Q: What does LDA give for NaPtInPb(110) surface in #216 (9.7 Å thick layer) (remark: doubtful: it includes the strain energy of another functional's geometry)?
A: The surface energy γ is 0.34 J/m2.

Q: What does MACE-MPA-0+D3(BJ) (machine-learned potential) give for Sn substituting for P (next to 1 Al and 3 Ga) in Ga2AlP2Sb in P3m1 (1 in 8)?
A: The substitution energy E_sub is 1.34 eV.

Task: estimate the PBEsol result for VPt3(111) surface in #221 (6.7 Å thick layer).
Answer: total magnetic moment per atom 0.21 μB per atom

Task: estimate the r2SCAN result for MgZnSiGeO6 in #146 (remark: doubtful: it includes the strain energy of another functional's geometry).
Answer: mixing energy relative to MgZnSi2O6 and MgZnGe2O6 in the R3 structure 7.303 meV/atom